crystal; case; theory; remark; result
bare Mo(110); "Cl atom (in Cl3OW; bonded to W, and to 3 Mo of the surface) of reacted WOCl4 (split into Cl3OW (on Mo) and Cl (on Mo)), coverage 0.89 per nm²"; r²SCAN+rVV10; other products may be lower; "internuclear distance of the chlorine-tungsten bond 2.79 Å; distance from Cl to the nearest surface Mo atom 2.53 Å; longest Cl–Mo bond length to the surface 2.64 Å; Δz above the uppermost heavy atom of the adsorbate-free surface 2.0 Å"
α-cristobalite SiO2(101) with 4.9 single silanols per nm²; "Cl atom (bonded to W; one of 3 alike) of intact adsorbed WCl5, coverage 0.61 per nm²"; r²SCAN+rVV10; -; "internuclear distance of the chlorine-tungsten bond 2.29 Å; Δz above the uppermost heavy atom of the adsorbate-free surface 1.2 Å"